[GW (G₀W₀@r2SCAN)] CaZn2Ga2N4 [Cm]: theoretical bandgap energy = 2.14 eV
[TPSS] α-ThSi2-type LaSi2 [I4_1/amd]: cell volume per atom = 21.4 Å³/atom
[MACE-MPA-0 (machine-learned potential)] MnPd7 [Fm-3m], at the lattice parameters of MnFe7 (remark: without LO-TO splitting): maximum zone-center phonon frequency (no LO-TO splitting) = 439 cm^-1
[HSE06] MgIn2Se4 [I-42m]: theoretical minimum direct energy gap = 1.994 eV
[PET-OMat-S (machine-learned potential)] Mn2GaGe [Fm-3m] (remark: without LO-TO splitting): maximum zone-center phonon frequency (no LO-TO splitting) = 228 cm^-1
[HSE06] Ag2Al2STe2Se [C2]: mean interatomic distance between tellurium and its 4 nearest neighbouring atoms = 2.691 angstrom, mean interatomic distance between selenium and its 4 nearest neighbouring atoms = 2.594 angstrom
[LDA] Hf2PdSi2 [Immm]: density of electronic states g(E) within roughly 0.4 eV on either side of the Fermi level = 0.549 states/eV per atom
[r2SCAN] La2SbSe [R-3m]: ρ = 6.239 g/cc, nearest-neighbor distance averaged over all atoms = 3.151 angstrom, a = 4.495 angstrom, unit cell dimension c = 21.84 angstrom, average distance from the Sb site to its 6 nearest neighbors = 3.209 angstrom
[HSE06+D3(BJ)] 3R-MoS2, -0.8% equibiaxial strain in (0001): theoretical bandgap energy = 1.51 eV
[PBEsol] CaMg2Ag2 [I4/mmm], +2% equibiaxial strain in (100): frequency of the lowest Γ-point optical mode (negative values denote imaginary frequencies) = 80.92 cm^-1
[r2SCAN] TiTa2W3 [Amm2]: density of electronic states g(E) within roughly 0.2 eV on either side of the Fermi level = 0.886 states/eV per atom, directionally averaged bare plasma frequency = 6.190 eV, ρ_0λ averaged over transport directions = 7.181 10⁻¹⁶ Ω m²
[LDA+U+SOC] EuY2O4I [P4/mmm], at the lattice parameters of EuSb2O4I: largest local spin magnetic moment μ_spin = 5.902 μB, maximum absolute m_orb over all atomic sites = 0.846 μB
[r2SCAN] BaSrAg4Ge2Si2 [Amm2], +3% equibiaxial strain in (001): cell volume per atom = 22.4 Å³/atom
[OFR2] YV2Sn2 [I4/mmm]: density of electronic states g(E) within roughly 0.2 eV on either side of the Fermi level = 0.457 states/eV per atom
[B1WC] SrCu2O2 [I4_1/amd], +1% uniaxial deformation along [001]: theoretical minimum direct energy gap = 3.065 eV [expt.: unstrained SrCu2O2 (I41/amd): band gap = 3.3 eV (298 K)]
[r2SCAN] Rb2Au6Se3S [Cm]: formation energy = -0.51 eV/atom
[TPSS] RbNaCdSe2 [I-4m2]: formation energy = -0.97 eV/atom
[PBEsol] Au3Sn6BiSb2 [C2/m], -1.5% uniaxial strain along [001]: theoretical bandgap energy = 0.00 eV
[PBEsol] Nb2ZrTiN4 [P3m1], on the lattice of Hf2ZrTiN4: electron-phonon resistivity at 300 K = 47.7 μΩ cm
[PET-MAD-S 1.6+D3(BJ) (machine-learned potential)] Mg3ZnO4 [R-3m], +0.8% uniaxial strain along [1-100]: cell volume per atom = 9.3 Å³/atom
[r2SCAN] SrMgAgSn2 [I-4m2], +3% uniaxial deformation along [001]: average lateral strain = -0.762 %
[mBEEF] PtCu2In [I-4m2]: formation energy = -0.25 eV/atom
[r2SCAN] HfNb2TaN4 [P3m1]: ρ = 11.50 g/cc, nearest-neighbor distance averaged over all atoms = 2.208 angstrom, a = 2.998 angstrom, unit cell dimension c = 11.15 angstrom, average distance from the Ta site to its 6 nearest neighbors = 2.202 angstrom
[r2SCAN] Ta3PtN [Pm-3m], on the lattice of V3PtN (remark: without LO-TO splitting): maximum zone-center phonon frequency (no LO-TO splitting) = 912 cm^-1